monoclinic Zn2Ge2AsP3(001) surface in C2, #5 by r2SCAN -> E_surf 0.86 J/m^2
Sc3AlN in Pm-3m, (110) surface by r2SCAN+rVV10 -> E_surf 2.11 J/m^2
orthorhombic ZrNiZn4 intermetallic in Pmma, #51, (001) surface by RPBE -> ΔE_ads of undissociated CO2 at the RPBE level -1.21 eV
orthorhombic Tl4SnI6 (thallium tin iodide) in Pbam, #55 by HSE06 -> calculated band gap 2.71 eV